First-principles data

Crystal; Space group; System; Functional; Isotropic ¹³C hyperfine coupling constant [MHz]; Axial component b of the carbon-13 hyperfine tensor (A∥ = a + 2b) [MHz]; Atomic spin population (Voronoi partitioning) [electrons]; Local s-channel spin population (PAW-sphere projection) [electrons]; p-orbital spin population in the atom's PAW sphere [electrons]
4H-SiC; P6₃mc, No. 186; Sc_Si-F_C pair, 4H polytype, charge +1, spin 1/2, on the hexagonal site of C and the quasi-cubic site of Si, about Cs symmetry, nucleus: C with 4 Si at 1.85 to 1.91 Å and 1 Sc at 2.94 Å, 1.85 Å from the atom with the most spin; HSE06; 28.5; 7.26; 0.074; 0.005; 0.033
diamond (C); -; Cᵢ-Si_C pair, charge +1, spin 1/2, about Cs symmetry, nucleus: C with 4 C at 1.48 to 1.58 Å, 2.18 Å from the atom with the most spin, mean of 2 alike; HSE06; 27.2; 2.56; 0.020; 0.004; 0.009